DFT results

Q: What does r2SCAN molecular dynamics give for one impact of a neutral 8 eV He atom on bare W(100) slab (incident along the normal, on a line that passes 1.81 Å from W at the top and 1.89 Å from W at the top, slab at 0 K) (remark: one trajectory, not a mean)?
A: The depth of the lowest point of the He trajectory below the topmost target atom (negative above it) is 1.01 Å, the r$_{min}$(projectile–W) over the trajectory is 1.41 Å and the maximum recoil energy of any W target atom is 0.45 eV.